1. ordered PbS0.8Se0.2(100) slab (space group I4/m, No. 87), 9.4 Å film: r²SCAN mean nearest-neighbour distance 2.766 angstrom, slab thickness between the outermost nuclei 8.319 angstrom, shortest interatomic distance d_min 2.702 angstrom
2. TiAl2(010) slab (space group Pmmn, No. 59), 7.5 Å film: r²SCAN mean nearest-neighbour distance 2.756 angstrom, slab thickness between the outermost nuclei 5.672 angstrom, shortest interatomic distance d_min 2.741 angstrom